Computed values

| Compound | Symmetry | System | Method | Result | measured |
|---|---|---|---|---|---|
| SnSi2Ge3 | P3m1 | Bi substituting for Si (site 2 of 2), 1 in 8 | PET-OMAD-S (machine-learned potential) | substitutional energy 0.8 eV | - |
| ferroelectric orthorhombic hafnia | - | - | DFT-PBE | unit cell dimension a 5.268 angstrom; unit-cell edge length b 5.048 angstrom; c-axis lattice parameter 5.079 angstrom; mass density 10.35 g/cm3; mean distance to the closest neighbouring atom 2.068 angstrom; minimum distance between any two atoms 2.039 angstrom | HfO2 (phase not stated): density 10.108 g/cm³ (X-ray diffraction) |
| (10-10) molybdenum diboride surface | P6_3/mmc | 10.1 Å thick | DFT-PBEsol | mean distance to the closest neighbouring atom 1.897 angstrom; height difference between the highest and lowest nuclei in the film 7.972 angstrom; minimum distance between any two atoms 1.662 angstrom | - |
| YScN2 | C2/m | - | DFT-PBE | unit cell dimension a 11.06 angstrom; unit-cell edge length b 3.337 angstrom; c-axis lattice parameter 5.797 angstrom; β (conventional cell) 100.1 ° | - |